Simulation summary

Compound & System & Functional & Remark & Adsorption energy (negative if bound) [eV] \\
\hline
Co(CO)3(NO) adsorbed on amorphous SiO2 with 4.1 OH per nm² & coverage 0.69 per nm², intact & r2SCAN+rVV10 & this method missed its lab check; one small patch, and a learned potential made the glass; the surface is metastable, as it has a lower form & -0.71 \\
AlMe2(OiPr) adsorbed on fluorinated monoclinic HfO2(-111), with 18.3 F per nm² & intact molecule, surface coverage 0.76 nm^-2 & HSE06-D3//r2SCAN+rVV10 & not checked against measurements; counts from the monomer, though the vapour can be largely dimers; the surface is metastable, as it has a lower form; a bond of the surface opens & -2.45 \\
MeCHO adsorbed on Si(100)-(2×1), with one Cl on each dimer atom & intact molecule, surface coverage 0.85 nm^-2 & ωB97M-V//r2SCAN+rVV10 & not checked against measurements; at best metastable, as a reacted form is lower in r2SCAN+rVV10 & -0.23 \\
EtCOOH adsorbed on amorphous Al2O3 with 7.2 OH per nm² & intact molecule, surface coverage 0.90 nm^-2 & RPBE-D3//r2SCAN+rVV10 & not checked against measurements; one small patch, and a learned potential made the glass; the surface is metastable, as it has a lower form & -1.18 \\